Relaxed structures from a DFT study of interstitial H near the interface of amorphous ZrO2 on amorphous Al2O3

They can include metastable forms and reference structures, such as a clean host or a free molecule. Learned potentials proposed many of the starting structures, and made any amorphous part.

A periodic cell (Al104HO316Zr80, net moment 1 μB), relaxed in HSE06:
501
Lattice="11 11 0 -11 11 0 0 0 23.5601" pbc="T T T"
O 0.716 4.512 0.144
O 0.724 15.521 0.149
Al 3.296 18.143 0.104
Zr 0.044 17.57 0.159
Zr -0.041 6.523 0.277
Zr 1.18 9.506 0.255
O -4.143 7.137 0.429
Zr -6.355 13.235 0.401
Zr 4.62 13.197 0.415
Zr 1.17 20.47 0.386
O -1.383 3.035 0.538
O 3.885 5.364 0.506
O 7.09 7.237 0.493
O 2.354 11.18 0.499
O -1.394 14.101 0.526
O -8.655 11.143 0.575
O 3.757 16.414 0.563
Zr -2.867 12.799 0.794
Zr 8.105 12.772 0.786
O -2.209 10.866 0.914
Zr 8.051 8.874 1.046
Zr -3.151 9.068 1.073
Zr -6.399 9.989 1.068
Zr 4.467 9.991 1.061
O -0.905 19.267 1.062
O -1.391 7.908 1.151
O 1.671 18.558 1.256
O 1.233 7.712 1.442
O 8.546 10.921 1.411
O -6.613 7.74 1.472
O 4.319 7.725 1.456
O -3.59 4.984 1.573
O 0.883 12.971 1.625
O -3.553 15.99 1.596
O 0.884 1.888 1.684
O 6.289 9.749 1.74
Zr -5.686 5.723 1.948
Zr 5.384 5.726 1.956
O -4.651 10.096 2.023
O 4.345 11.998 1.989
O -6.619 12.094 1.99
O -5.961 14.648 2.035
O 4.975 14.612 1.996
O -0.838 5.581 2.094
O -0.76 16.853 2.112
Zr -0.003 3.715 2.216
O 0.527 10.029 2.177
Zr 0.044 14.839 2.156
O 0.793 20.799 2.382
O 3.134 9.795 2.613
O -3.915 12.599 2.596
O 6.948 12.6 2.577
O -7.636 9.85 2.729
Zr 2.031 11.614 2.725
Zr -8.863 11.555 2.775
Zr -0.424 8.335 2.916
O 1.631 4.305 3.084
O 8.493 8.932 3.105
O -2.518 9.143 3.135
O 1.63 15.322 3.108
Zr -0.308 19.057 3.065
Zr -2.642 5.35 3.344
O -4.269 6.746 3.308
Zr 2.953 7.868 3.26
Zr 3.021 18.935 3.286
O 3.91 6.079 3.384
O 6.67 6.681 3.392
Zr 7.438 10.763 3.372
Zr -2.664 16.357 3.387
O 3.974 17.122 3.435
O -1.5 3.555 3.642
Zr -5.749 13.332 3.562
Zr 5.172 13.36 3.607
O -1.453 14.639 3.581
Zr -3.652 10.803 3.74
O 1.149 7.202 3.914
O 1.289 18.072 3.882
O -7.654 12.565 4.133
O 3.285 12.572 4.088
O -1.884 11.782 4.19
O -3.992 14.932 4.212
O 6.959 14.954 4.193
O -1.587 7.016 4.282
O 9.012 11.68 4.269
O 0.983 11.739 4.449
O -1.583 17.959 4.385
O -5.001 9.492 4.538
O 6.114 9.623 4.48
O -9.976 11.698 4.479
Zr 2.767 4.803 4.601
O -6.49 14.824 4.733
O 4.423 14.889 4.704
Zr 2.684 15.984 4.652
Zr -3.518 7.939 4.855
Zr 7.491 7.951 4.893
O -0.137 9.074 4.887
Zr -2.576 13.537 4.995
O -0.054 19.959 4.959
O 3.496 8.385 5.09
O -4.449 12.391 5.106
Zr 8.326 13.506 5.051
O -7.553 8.349 5.2
O 6.427 12.539 5.196
Zr 10.427 10.822 5.539
Zr -0.62 10.881 5.545
O 1.796 3.331 5.657
O -3.459 6.013 5.677
Zr 0.141 7.173 5.747
O 8.567 9.544 5.715
O -2.615 9.759 5.65
O 1.832 14.392 5.669
O -3.446 16.999 5.736
Zr 2.331 12.393 5.95
O 1.741 5.879 6.042
Zr -8.626 12.364 5.99
Zr -5.076 15.702 6.017
Zr 5.863 15.74 5.977
Zr 4.801 9.46 6.148
Zr -0.098 18.151 6.091
Zr -6.21 9.39 6.226
O 1.593 16.927 6.164
O -0.962 1.958 6.272
O -6.808 11.38 6.336
O 4.138 11.41 6.292
O -0.958 12.953 6.309
O -0.777 16.158 6.296
O -0.73 5.438 6.441
O 4.254 5.862 6.486
O 4.147 16.861 6.46
O -3.208 3.573 6.683
O -4.489 8.266 6.657
O 6.509 8.343 6.653
O -3.239 14.473 6.68
O -9.696 10.864 6.801
O 1.288 10.866 6.766
Zr 0.756 4.148 7.215
O -6.042 14.214 7.218
O 4.911 14.269 7.189
Zr 0.747 15.108 7.233
O 1.092 8.042 7.34
Zr 5.739 12.42 7.446
Zr -2.516 5.388 7.543
Zr -5.224 12.348 7.531
O 1.111 19.098 7.456
Zr 2.944 6.87 7.627
Zr -3.139 9.545 7.644
Zr 7.824 9.74 7.58
O -1.065 10.419 7.572
O 9.937 10.491 7.597
O 7.789 11.844 7.613
Zr -2.451 16.236 7.556
O -3.213 11.768 7.701
Zr 2.874 17.886 7.67
O -1.55 18.26 7.682
O 1.615 2.348 7.928
O -2.034 7.562 7.855
O 3.773 8.728 7.928
O 5.825 10.367 7.915
O 1.597 13.31 7.916
O -4.575 5.319 7.957
O -7.231 8.697 8.014
O -5.149 10.284 7.992
O -4.508 16.255 7.998
Zr -1.415 1.645 8.249
Zr -1.464 12.576 8.278
O -0.932 3.751 8.404
Zr 0.746 9.827 8.415
O -0.979 14.724 8.436
O 1.638 5.443 8.484
O 1.571 16.432 8.54
Zr 0.75 20.877 8.477
O -6.984 11.979 8.916
O 4.014 12.003 8.905
Zr -5.855 15.206 9.038
Zr 5.117 15.233 9.019
O 6.177 13.427 9.217
O -4.813 13.392 9.277
O 4.141 6.058 9.435
O 4.103 17.051 9.445
O 0.033 0.758 9.518
O 8.376 9.252 9.463
Zr 4.321 10.043 9.533
O -0.001 11.704 9.519
O -2.368 5.594 9.563
O -2.56 9.472 9.633
Zr -6.671 10.023 9.574
O -2.374 16.577 9.582
O 3.259 3.639 9.758
O -8.794 10.417 9.825
O 2.202 10.409 9.766
Zr -8.714 12.78 9.784
Zr 2.26 12.758 9.775
O 3.248 14.623 9.769
Zr -1.516 18.434 9.922
Zr -1.586 7.514 9.95
O 0.084 8.686 10.016
O 0.065 19.715 10.049
O -2.018 2.205 10.107
O -2.033 13.175 10.135
O -5.202 8.506 10.198
O 5.777 8.52 10.166
O 2.322 7.398 10.285
O 2.286 18.385 10.308
Zr 2.201 5.337 10.454
Zr 2.168 16.322 10.485
Zr -1.364 4.099 10.614
O 0.845 14.731 10.648
Zr -1.375 15.054 10.633
O 0.863 3.78 10.654
O 5.844 10.967 10.677
O -5.216 10.96 10.763
O -0.393 6.099 11.109
Zr -6.508 7.267 11.093
Zr 4.49 7.291 11.089
Zr 5.591 12.904 11.09
O -5.382 15.052 11.079
O 5.621 15.059 11.056
O -0.356 17.073 11.105
Zr 7.3 9.633 11.178
Zr -3.73 9.666 11.248
Zr -5.377 12.904 11.162
O 3.667 9.13 11.435
Zr -0.784 0.886 11.458
O -7.329 9.097 11.462
Zr -0.814 11.844 11.465
O -7.294 12.649 11.473
O 3.691 12.583 11.457
O -2.598 7.873 11.621
Zr 1.562 8.941 11.552
O -2.539 18.869 11.587
Zr 1.568 19.939 11.572
O 1.307 1.472 11.745
O 1.285 12.432 11.742
O 8.252 11.341 11.905
O -2.792 11.386 11.966
O -2.732 4.483 12.133
O -0.798 2.761 12.245
O 3.262 5.913 12.192
O -4.835 6.568 12.221
O 6.184 6.574 12.198
O -2.739 15.469 12.151
O 3.262 16.912 12.205
Al -4.452 4.839 12.271
O -0.05 10.096 12.292
O -0.811 13.729 12.259
Al -4.459 15.844 12.287
O -0.02 21.134 12.281
Al 0.903 3.212 12.369
Al 0.891 14.173 12.365
Al -0.222 6.295 12.87
Al -8.262 12.243 12.926
Al 2.723 12.211 12.92
O 6.463 13.096 12.905
Al -0.209 17.281 12.874
O 1.15 7.466 13.006
O -4.529 13.132 12.975
O 1.146 18.462 13.024
Al -3.46 7.361 13.145
O 6.973 9.114 13.14
Al -3.433 18.363 13.106
O 0.682 4.804 13.241
O -4.024 9.117 13.216
O 0.69 15.783 13.217
O -8.877 10.491 13.41
O 2.109 10.458 13.403
Al 8.116 12.346 13.49
Al -2.882 12.354 13.54
O 2.217 13.892 13.539
O 2.214 2.913 13.562
O -1.891 6.337 13.704
O -1.882 17.333 13.685
Al 2.756 6.585 13.803
O 4.229 11.649 13.84
O -6.748 11.659 13.83
O 9.834 11.768 13.828
Al 2.763 17.588 13.809
O -1.172 11.747 13.853
O -4.365 4.632 14.033
O -4.37 15.638 14.05
Al -2.58 4.572 14.133
O -7.446 8.196 14.15
O 3.567 8.183 14.12
Al -10.672 10.691 14.051
Al 0.315 10.662 14.066
Al -2.582 15.568 14.133
O -2.348 2.834 14.426
Al -7.415 10.029 14.438
Al 3.58 10.009 14.432
Al -5.374 12.537 14.429
Al 5.624 12.529 14.387
O -2.336 13.837 14.458
O 4.389 5.865 14.658
O -3.968 11.478 14.743
O 7.034 11.466 14.687
O 4.395 16.873 14.654
Al 6.858 9.693 14.817
Al 1.529 15.069 14.84
Al 1.511 4.092 14.857
O -4.227 7.32 14.925
O 6.788 7.34 14.884
Al -4.142 9.707 14.876
O 0.847 1.204 15.086
Al -0.783 2.132 15.078
O 0.861 12.184 15.066
Al -0.765 13.119 15.084
Al -6.093 7.541 15.188
Al 4.918 7.539 15.168
O 1.96 16.813 15.248
O 1.95 5.837 15.264
Al -5.59 15.621 15.309
Al 5.415 15.624 15.29
O -5.823 9.505 15.446
O 5.188 9.497 15.415
O -0.195 9.646 15.43
O -0.183 20.653 15.388
O -0.181 3.838 15.51
O 5.234 13.826 15.536
O -0.163 14.828 15.492
O -5.771 13.821 15.587
O 8.235 9.186 15.803
O -2.78 9.177 15.871
O -2.575 5.207 15.976
O -7.933 10.814 15.96
O 3.041 10.755 15.964
O -2.568 16.221 15.958
Al -2.799 7.302 16.09
Al -2.784 18.316 16.056
O 2.373 3.194 16.182
Al -8.826 12.344 16.231
Al 2.177 12.306 16.225
O 2.382 14.159 16.165
O -1.032 7.085 16.414
O -1.014 18.09 16.368
Al 9.321 10.427 16.523
O -1.353 12.223 16.492
O 9.611 12.227 16.476
Al -0.774 5.187 16.635
Al -1.671 10.424 16.572
Al -0.765 16.186 16.602
Al 0.036 8.464 16.728
Al 0.056 19.467 16.677
O -6.691 7.344 16.845
O 4.337 7.379 16.832
Al 2.226 6.25 17.004
Al 2.24 17.241 16.986
O -5.147 15.904 17.054
O 5.83 15.871 17.055
Al -6.665 10.311 17.183
Al 4.329 10.295 17.183
Al 5.485 13.418 17.307
O 1.623 18.92 17.336
O 1.607 7.919 17.377
O 5.257 11.746 17.411
Al -5.493 13.405 17.353
Al -3.383 4.679 17.52
O -5.691 11.725 17.491
O 7.228 13.857 17.542
Al -3.365 15.674 17.498
O 0.692 16.509 17.544
O 0.687 5.523 17.581
O -3.75 13.86 17.555
O -3.626 18.171 17.646
O -3.658 7.098 17.669
Al -2.465 12.68 17.744
Al 8.489 12.66 17.731
O -2.978 11.009 17.798
O 8.008 10.981 17.78
O -0.65 20.715 17.803
O -0.658 9.705 17.866
O -8.547 12.542 17.94
O 2.413 12.516 17.937
Al 2.519 3.383 17.973
Al -5.397 7.6 17.986
Al 5.633 7.63 17.968
Al 2.487 14.36 17.957
O -1.444 4.376 18.128
O 3.166 5.187 18.074
O -1.448 15.361 18.09
O 3.15 16.152 18.054
O -5.472 9.325 18.167
O 5.544 9.353 18.193
O 2.963 10.049 18.421
O -8.03 10.076 18.403
Al 4.874 4.989 18.612
O 4.354 14.138 18.558
O -6.619 14.171 18.562
Al 4.847 15.95 18.603
Al -4.143 10.259 18.838
Al 2.089 8.654 18.92
Al 6.903 10.228 18.877
Al 2.134 19.654 18.874
O 1.149 3.563 19.148
O 1.115 14.542 19.134
O -3.395 16.141 19.237
Al 0.114 16.065 19.226
O -1.882 2.032 19.304
O -3.404 5.108 19.276
Al 0.118 5.058 19.261
O -5.741 6.549 19.329
O 5.315 6.594 19.326
O -1.816 13.034 19.314
Al -2.99 6.949 19.444
Al 2.629 11.494 19.448
Al -2.958 17.964 19.416
Al -0.315 21.38 19.413
Al -0.377 10.357 19.516
Al -8.351 11.517 19.455
O -3.318 8.852 19.595
O -1.226 17.819 19.625
O -1.27 6.823 19.722
O 7.71 8.852 19.659
Al -2.215 14.824 19.745
Al -2.21 3.808 19.77
O -10.171 11.646 19.752
O 0.814 11.605 19.771
O 0.672 19.982 19.826
O 0.639 8.961 19.907
O 3.006 7.903 20.207
O -4.333 11.417 20.238
O 1.133 17.221 20.183
O 3.034 18.916 20.174
O 1.072 6.214 20.298
O 6.689 11.408 20.257
Al 0.955 2.326 20.401
Al 0.932 13.295 20.373
O -5.72 15.446 20.421
O 5.305 15.393 20.407
O -8.287 13.025 20.464
O 2.694 12.993 20.461
O 9.446 10.772 20.577
Al -7.072 14.241 20.604
Al 3.927 14.196 20.57
Al 0.021 18.539 20.593
O -0.762 4.164 20.75
Al -0.035 7.545 20.704
O -1.599 10.762 20.69
Al 8.254 12.25 20.698
Al -2.748 12.252 20.669
O -0.8 15.236 20.743
O 3.72 10.633 20.766
O -7.317 10.659 20.78
O -3.279 14.009 20.904
O 7.794 13.992 21.021
Al 2.702 17.308 21.018
Al -5.292 6.055 21.098
Al 5.777 6.067 21.094
Al 2.658 6.31 21.07
O -3.79 7.007 21.127
O -3.703 17.98 21.128
Al -3.76 8.76 21.288
Al 3.977 8.892 21.344
O 2.943 4.544 21.4
Al 7.268 8.708 21.362
Al -7.066 8.891 21.378
Al -5.751 11.273 21.415
Al 5.262 11.27 21.426
O 2.979 15.526 21.351
O -5.368 9.379 21.55
O 5.672 9.364 21.626
O -5.984 13.243 21.617
O 5.019 13.193 21.584
Al -4.639 14.445 21.82
Al 6.337 14.423 21.794
O -6.649 6.94 21.939
O 4.397 6.946 21.888
O 0.447 2.388 22.127
O 0.435 13.443 22.093
Al 9.528 10.615 22.327
O 0.053 19.043 22.295
O 0.054 8.057 22.424
O -2.593 12.154 22.429
O -4.602 5.036 22.498
O 8.454 11.997 22.482
O -4.553 16.066 22.505
Al -0.655 3.827 22.577
O -2.703 9.253 22.571
O 8.388 9.289 22.596
Al -1.624 10.687 22.551
Al -0.669 14.863 22.557
O 1.965 17.349 22.671
O 2.036 6.413 22.808
O -1.624 5.446 22.934
O -7.877 8.905 23.04
O 0.094 10.954 22.986
O -1.583 16.507 22.962
O 3.188 8.896 23.052
Al 2.495 15.554 23.117
O 0.059 21.922 23.09
Al 2.492 4.558 23.172
O -5.864 11.349 23.207
O 5.108 11.311 23.217
H -4.808 7.468 23.371
Al 1.264 12.542 23.448
O 2.776 13.787 23.43
Al 1.28 1.521 23.512
O 2.764 2.785 23.48
Al -3.28 5.6 23.494
Al 3.57 7.079 23.51
O -4.424 13.736 23.507
O 6.547 13.688 23.483
Al -3.258 16.694 23.513

A periodic cell (Al104HO316Zr80, charge -1), relaxed in HSE06:
501
Lattice="11 11 0 -11 11 0 0 0 23.5601" pbc="T T T"
Al -3.267 5.603 0.016
H -5.043 9.039 0.054
O 0.728 15.524 0.117
O 0.73 4.516 0.153
Zr 0.021 17.544 0.201
Zr -0.034 6.536 0.26
Zr 1.129 9.494 0.275
Zr 1.222 20.496 0.297
Zr -6.352 13.209 0.386
Zr 4.626 13.229 0.443
O -1.359 3.026 0.546
O 3.884 5.382 0.506
O 6.925 7.187 0.493
O 2.334 11.149 0.502
O -8.627 11.174 0.493
O -1.385 14.059 0.53
O 3.901 16.365 0.5
O -4.056 7.028 0.678
Zr -2.875 12.745 0.793
Zr 8.108 12.778 0.791
O -2.288 10.823 0.921
Zr -3.281 8.901 1.022
Zr 7.905 8.851 1.041
Zr -6.407 9.99 1.046
O -1.311 8.004 1.092
Zr 4.404 10.006 1.052
O -1.208 19.057 1.054
O 1.263 7.693 1.443
O 8.49 10.9 1.363
O 1.317 18.674 1.437
O -6.669 7.71 1.497
O 4.287 7.748 1.457
O -3.549 4.82 1.629
O 0.874 12.927 1.626
O -3.553 15.972 1.573
O 0.92 1.921 1.653
O 6.206 9.769 1.783
Zr -5.567 5.74 1.931
Zr 5.408 5.744 1.923
O -4.691 10.02 2.045
O -6.627 12.047 1.969
O 4.3 12.011 1.996
O -5.964 14.623 2.015
O 4.996 14.601 2.042
O -0.834 5.613 2.104
O -0.797 16.688 2.074
Zr 0.024 3.742 2.209
O 0.528 10.012 2.21
Zr 0.008 14.777 2.154
O 0.598 20.981 2.211
O 6.928 12.598 2.544
O -7.798 9.787 2.628
O 3.13 9.801 2.648
O -3.941 12.55 2.587
Zr -8.903 11.57 2.744
Zr 2.032 11.604 2.744
Zr -0.442 8.313 2.91
Zr -0.328 19.228 2.908
O 1.655 15.284 3.038
O 1.647 4.312 3.097
O 8.463 8.991 3.093
O -2.569 9.05 3.112
Zr 2.951 7.86 3.257
Zr -2.623 16.356 3.343
Zr 3.017 18.874 3.284
Zr -2.618 5.299 3.366
O 3.936 6.078 3.378
O -4.294 6.642 3.411
Zr 7.41 10.782 3.382
O 3.957 17.076 3.405
O -4.288 17.689 3.351
Zr -5.746 13.316 3.542
Zr 5.193 13.322 3.612
O -1.435 14.617 3.632
O -1.454 3.543 3.658
Zr -3.635 10.752 3.713
O 1.145 7.197 3.916
O 1.217 18.096 3.913
O -7.65 12.537 4.109
O 3.286 12.58 4.11
O -1.886 11.757 4.177
O -3.984 14.922 4.19
O 7.006 14.912 4.243
O -1.583 6.994 4.304
O 9.024 11.672 4.254
O -1.529 17.99 4.289
O -4.999 9.468 4.549
O 6.125 9.611 4.484
O -9.979 11.711 4.462
O 0.998 11.723 4.473
Zr 2.804 4.809 4.614
Zr 2.744 15.833 4.569
O -6.471 14.803 4.729
O 4.475 14.838 4.753
O -0.006 20.059 4.815
Zr -3.507 7.899 4.883
Zr 7.529 7.955 4.861
O -0.147 9.066 4.892
Zr -2.604 13.52 5.005
O 3.501 8.362 5.098
O -4.446 12.379 5.106
O 6.482 12.467 5.148
Zr 8.356 13.48 5.067
O -7.553 8.337 5.175
Zr 10.41 10.826 5.548
Zr -0.615 10.878 5.537
O -2.615 9.739 5.641
O 1.767 14.342 5.64
O 1.825 3.323 5.659
O -3.416 5.985 5.745
Zr 0.142 7.161 5.744
O 8.6 9.509 5.74
O -3.41 17.009 5.698
Zr 0.18 18.164 5.743
O 1.743 5.87 6.039
Zr -8.623 12.347 5.964
Zr 2.356 12.377 5.979
Zr -5.045 15.7 5.991
Zr 5.923 15.706 6.019
Zr 4.827 9.428 6.144
O 1.752 16.86 6.073
Zr -6.199 9.38 6.224
O -0.932 1.929 6.289
O -6.801 11.362 6.327
O 4.186 11.39 6.294
O -0.966 12.95 6.298
O -0.712 5.412 6.443
O 4.245 5.827 6.46
O -0.712 16.451 6.469
O 4.274 16.87 6.524
O 6.494 8.288 6.611
O -3.178 3.516 6.719
O -4.48 8.254 6.675
O -3.187 14.548 6.664
O -9.673 10.835 6.783
O 1.307 10.863 6.789
Zr 0.764 4.121 7.213
O -6.006 14.204 7.199
O 4.968 14.214 7.206
Zr 0.755 15.136 7.225
O 1.091 8.032 7.342
O 1.07 19.032 7.36
Zr -5.228 12.33 7.531
Zr 5.795 12.344 7.47
Zr -2.473 5.343 7.574
Zr 2.943 6.851 7.608
Zr -3.126 9.542 7.643
Zr 7.888 9.52 7.648
O -1.062 10.418 7.566
O 9.971 10.438 7.598
O 7.815 11.766 7.616
Zr -2.48 16.362 7.579
Zr 2.938 17.847 7.646
O -3.211 11.779 7.692
O 1.626 2.324 7.924
O -2.015 7.552 7.871
O 3.771 8.697 7.926
O 5.858 10.291 7.947
O 1.624 13.341 7.919
O -2.074 18.532 7.931
O -4.521 5.257 8.01
O -7.252 8.692 8.001
O -5.146 10.268 7.99
O -4.529 16.278 7.981
Zr -1.44 1.59 8.257
Zr -1.455 12.596 8.27
O -0.932 3.735 8.412
Zr 0.742 9.812 8.416
O -0.952 14.738 8.408
Zr 0.762 20.82 8.439
O 1.643 5.42 8.478
O 1.635 16.423 8.505
O -6.983 11.963 8.915
O 4 11.958 8.884
Zr -5.857 15.195 9.018
Zr 5.139 15.187 9.03
O -4.82 13.383 9.275
O 6.18 13.366 9.254
O 4.137 6.04 9.424
O 0.034 0.733 9.518
Zr 4.325 10.01 9.519
O 0.013 11.713 9.506
O 4.135 17.032 9.456
O -2.353 5.585 9.59
O -2.559 9.474 9.631
O 8.454 9.492 9.638
Zr -6.674 10.015 9.577
O -2.363 16.572 9.604
O 3.267 3.615 9.755
O -8.796 10.398 9.812
O 2.199 10.38 9.78
Zr -8.734 12.749 9.778
Zr 2.283 12.741 9.764
O 3.256 14.611 9.767
Zr -1.584 7.506 9.957
O 0.081 8.682 10.024
Zr -1.584 18.502 9.976
O 0.085 19.683 10.03
O -2.019 2.189 10.11
O -2.015 13.192 10.124
O -5.203 8.505 10.2
O 5.802 8.5 10.162
O 2.313 7.381 10.279
O 2.31 18.376 10.305
Zr 2.206 5.323 10.449
Zr 2.2 16.318 10.47
Zr -1.357 4.081 10.62
Zr -1.358 15.08 10.626
O 0.863 3.766 10.656
O 5.776 10.949 10.726
O 0.848 14.771 10.659
O -5.219 10.962 10.765
O -0.384 6.093 11.113
Zr -6.501 7.263 11.098
Zr 4.503 7.271 11.075
Zr 5.62 12.89 11.142
O 5.634 15.04 11.068
O -5.371 15.059 11.067
O -0.388 17.096 11.124
Zr -3.726 9.675 11.246
Zr 7.267 9.677 11.235
Zr -5.403 12.909 11.158
O 3.674 9.096 11.437
Zr -0.81 0.862 11.45
Zr 1.568 8.933 11.542
O -7.331 9.093 11.463
Zr -0.804 11.857 11.455
O -7.315 12.621 11.474
O 3.704 12.611 11.459
O -2.601 7.879 11.622
O -2.606 18.887 11.629
Zr 1.563 19.931 11.561
O 1.284 1.452 11.75
O 1.299 12.449 11.729
O -2.785 11.395 11.956
O 8.202 11.401 11.953
O -0.808 2.742 12.244
O -2.729 4.475 12.15
O 3.258 5.912 12.191
O -4.832 6.56 12.226
O 6.167 6.573 12.214
O -2.726 15.474 12.154
O 3.261 16.9 12.21
Al -4.449 4.831 12.285
O -0.038 10.11 12.285
O -0.801 13.732 12.257
Al -4.445 15.846 12.277
O -0.047 21.111 12.282
Al 0.892 3.196 12.369
Al 0.896 14.188 12.366
Al -0.218 6.29 12.872
Al -8.281 12.232 12.93
Al 2.731 12.225 12.914
Al -0.219 17.287 12.882
O 1.152 7.464 13.011
O -4.548 13.127 12.968
O 6.459 13.132 12.962
O 1.148 18.46 13.026
Al -3.461 7.365 13.144
Al -3.471 18.374 13.146
O 0.667 4.791 13.243
O -4.03 9.12 13.211
O 6.949 9.129 13.201
O 0.675 15.786 13.241
O -8.89 10.473 13.397
O 2.111 10.483 13.409
Al -2.888 12.363 13.53
Al 8.114 12.367 13.529
O 2.213 13.898 13.549
O 2.21 2.91 13.551
O -1.89 6.344 13.704
O -1.892 17.347 13.705
Al 2.757 6.595 13.802
O 4.241 11.655 13.835
O 9.825 11.76 13.847
Al 2.755 17.586 13.812
O -6.776 11.665 13.858
O -1.176 11.755 13.851
O -4.366 4.636 14.05
O -4.361 15.657 14.041
Al 0.315 21.68 14.048
Al -2.577 4.578 14.136
O -7.446 8.187 14.146
O 3.553 8.203 14.143
Al 0.313 10.677 14.062
Al -2.577 15.58 14.133
O -2.334 2.845 14.45
Al -7.433 10.017 14.437
Al 3.573 10.027 14.441
Al -5.388 12.538 14.44
Al 5.616 12.54 14.42
O -2.34 13.846 14.45
O 4.387 5.887 14.651
O -3.971 11.483 14.732
O 7.029 11.488 14.735
O 4.386 16.87 14.671
Al 1.514 15.079 14.85
Al 1.517 4.085 14.852
O -4.228 7.32 14.922
O 6.77 7.329 14.916
Al -4.147 9.716 14.871
Al 6.848 9.719 14.862
O 0.855 1.198 15.07
Al -0.771 2.128 15.088
O 0.848 12.199 15.08
Al -0.777 13.127 15.088
Al -6.092 7.543 15.189
Al 4.904 7.554 15.183
O 1.952 5.832 15.258
Al -5.583 15.649 15.295
Al 5.414 15.627 15.307
O 1.948 16.824 15.263
O -5.828 9.504 15.433
O 5.176 9.512 15.447
O -0.194 9.657 15.425
O -0.193 20.651 15.397
O -0.168 3.832 15.519
O -0.173 14.836 15.516
O 5.219 13.829 15.569
O -5.77 13.864 15.552
O 8.226 9.184 15.83
O -2.78 9.181 15.855
O -2.571 5.212 15.974
O -7.982 10.758 15.964
O 3.047 10.793 15.968
O -2.571 16.226 15.972
Al -2.796 7.306 16.081
Al -2.79 18.309 16.071
O 2.38 3.179 16.171
Al -8.822 12.323 16.224
Al 2.166 12.33 16.232
O 2.373 14.179 16.176
O -1.03 7.093 16.403
O -1.018 18.094 16.388
Al 9.322 10.426 16.536
O -1.378 12.229 16.489
O 9.625 12.224 16.488
Al -0.773 5.186 16.628
Al -1.679 10.43 16.564
Al -0.768 16.193 16.626
Al 0.032 8.474 16.722
Al 0.051 19.47 16.689
O 4.323 7.373 16.844
O -6.675 7.371 16.852
Al 2.221 6.256 16.999
Al 2.23 17.25 16.999
O -5.157 15.909 17.054
O 5.839 15.879 17.063
Al -6.664 10.306 17.163
Al 4.322 10.309 17.191
O -5.752 11.767 17.336
Al -5.511 13.437 17.315
Al 5.486 13.42 17.337
O 1.621 18.931 17.348
O 1.606 7.929 17.365
Al -3.373 4.672 17.518
O 5.27 11.745 17.46
Al -3.376 15.685 17.509
O 0.677 5.538 17.574
O -3.763 13.869 17.553
O 7.233 13.853 17.551
O 0.685 16.534 17.58
O -3.641 7.112 17.667
Al -2.495 12.673 17.742
Al 8.501 12.662 17.739
O -3.635 18.162 17.66
O -2.994 11 17.791
O 8.007 10.985 17.79
O -0.651 20.715 17.817
O -0.664 9.717 17.861
O -8.585 12.534 17.934
O 2.417 12.534 17.943
Al 2.5 3.377 17.965
Al -5.376 7.623 17.99
Al 5.622 7.628 17.977
Al 2.496 14.376 17.97
O -1.454 4.362 18.114
O 3.151 5.184 18.065
O -1.447 15.376 18.109
O 3.153 16.174 18.065
O -5.438 9.357 18.159
O 5.525 9.35 18.194
O -8.012 10.079 18.422
O 2.951 10.066 18.418
O -6.637 14.166 18.544
Al 4.855 4.986 18.606
O 4.355 14.159 18.566
Al 4.855 15.972 18.613
Al 2.085 8.665 18.908
Al -4.088 10.219 18.883
Al 6.874 10.246 18.872
Al 2.123 19.671 18.883
O 1.12 3.575 19.126
O 1.125 14.558 19.144
O -1.863 2.017 19.314
O -3.401 5.102 19.272
Al 0.099 5.085 19.256
O -5.712 6.566 19.328
O 5.297 6.588 19.328
O -1.823 13.032 19.302
O -3.396 16.144 19.251
Al 0.115 16.07 19.259
Al -2.961 6.936 19.433
Al -2.972 17.968 19.433
Al -0.335 21.382 19.432
Al -0.385 10.366 19.52
Al -8.38 11.531 19.453
Al 2.623 11.51 19.452
O -3.252 8.832 19.611
O -1.232 6.773 19.683
O 7.669 8.854 19.653
Al -2.214 14.822 19.746
O -1.243 17.848 19.671
Al -2.211 3.798 19.77
O 0.808 11.617 19.77
O -10.197 11.654 19.759
O 0.663 19.989 19.848
O 0.63 8.963 19.887
O 3.001 7.92 20.197
O -4.326 11.463 20.191
O 3.007 18.919 20.188
O 1.091 6.216 20.284
O 6.673 11.408 20.267
O 1.098 17.217 20.278
Al 0.925 2.348 20.385
O -8.312 13.052 20.442
Al 0.925 13.306 20.381
O -5.724 15.436 20.399
O 5.292 15.41 20.422
O 2.688 13.011 20.466
O 9.418 10.742 20.595
Al -7.081 14.246 20.596
Al 3.915 14.22 20.597
Al 0.004 18.562 20.642
Al -0.022 7.539 20.681
O -1.603 10.76 20.703
Al 8.248 12.24 20.701
Al -2.738 12.251 20.67
O -0.793 15.216 20.743
O -0.768 4.161 20.754
O -7.367 10.698 20.798
O 3.703 10.652 20.767
O -3.257 14.01 20.92
O 7.772 13.978 20.993
Al -5.232 6.043 21.103
Al 5.758 6.056 21.093
Al 2.668 6.321 21.064
O -3.742 6.981 21.108
Al 2.686 17.322 21.061
O -3.73 17.986 21.139
Al -3.776 8.713 21.297
Al -7.063 8.938 21.324
Al 3.949 8.911 21.346
O -5.369 9.41 21.319
O 2.95 4.555 21.393
Al 7.225 8.718 21.351
Al -5.751 11.288 21.367
Al 5.242 11.291 21.44
O 2.953 15.546 21.381
O 5.64 9.378 21.64
O -5.989 13.235 21.592
O 5.009 13.212 21.594
Al -4.636 14.425 21.814
Al 6.345 14.426 21.808
O -6.605 6.933 21.877
O 4.38 6.947 21.882
O 0.449 2.401 22.121
O 0.428 13.424 22.099
O 0.061 8.047 22.391
Al 9.488 10.597 22.356
O -2.625 12.127 22.427
O 0.086 19.071 22.351
O -4.544 5.034 22.502
O 8.457 12.01 22.48
O -4.571 16.044 22.489
Al -0.654 3.833 22.59
O -2.722 9.209 22.572
O 8.324 9.283 22.605
Al -1.669 10.655 22.591
Al -0.675 14.851 22.562
O 2.029 6.413 22.796
O 2.056 17.416 22.795
O -1.608 16.491 22.945
O -1.613 5.441 22.962
O -7.795 8.885 23.038
O 3.155 8.897 23.041
O 0.052 10.944 23.011
O 0.057 21.9 23.047
Al 2.503 4.574 23.166
O -5.864 11.324 23.166
O 5.083 11.333 23.228
Al 2.517 15.563 23.157
Al 1.311 1.558 23.481
O 2.784 2.804 23.454
Al 3.551 7.093 23.512
Al 1.254 12.523 23.453
O -4.434 13.708 23.498
O 6.55 13.681 23.479
O 2.77 13.786 23.453
Al -3.283 16.695 23.495
Al 3.602 18.096 23.517
